Task: estimate the r2SCAN+rVV10 with HSE06 band edges result for a film of rhombohedral Al2O3 (01-12) on YN (100).
Answer: valence offset (film less substrate) -2.71 eV and conduction offset (film less substrate) 4.42 eV

Q: What does r2SCAN+rVV10 with HSE06 band edges give for a film of MgAl2O4 (100) on NiO (100)?
A: The valence offset (film less substrate) is -2.32 eV and the conduction offset (film less substrate) is 0.32 eV.